First-principles data

1. Ga2CuRh4Y in P4/mmm, tin dopant on a gallium site (14-fold site), 1 out of 8: r2SCAN+D3(BJ) density of states within about 0.4 eV of the Fermi level 0.422 states/eV per atom
2. Al3Sc5 in P4/mmm, neutral helium interstitial, 32 atoms/cell: PBEsol density of states within about 0.4 eV of the Fermi level 0.877 states/eV per atom
3. FeCo3Al2 in P4/mmm, Ir substituting for Co (8-fold site), 1 in 12: r2SCAN density of states within about 0.4 eV of the Fermi level 0.255 states/eV per atom, spin polarisation near the Fermi level 21.98 %, net spin moment of the cell 20.88 μB, largest spin moment on one atom 2.969 μB
4. TiZrHf2Te8 in C2/m: r2SCAN+D3(BJ) density of states within about 0.4 eV of the Fermi level 0.315 states/eV per atom
5. AlTi5Sb2 in C2/c, neutral aluminum-site vacancy, 32 atoms/cell: PBEsol density of states within about 0.4 eV of the Fermi level 1.074 states/eV per atom
6. PtNbB in Cmcm: HSEsol density of states within about 0.4 eV of the Fermi level 0.296 states/eV per atom
7. Hf2VN3 in P-3m1, Ti substituting for V, 1 in 4: HSE06 (remark: doubtful) density of states within about 0.4 eV of the Fermi level 0.285 states/eV per atom
8. GaCu4Pd7 in P-3m1, platinum dopant on a palladium site (next to 6 Cu and 8 Pd), 1 out of 21: r2SCAN (remark: doubtful: the average over energy may be far from the value at the Fermi level itself, and can even change the other way) density of states within about 0.4 eV of the Fermi level 0.592 states/eV per atom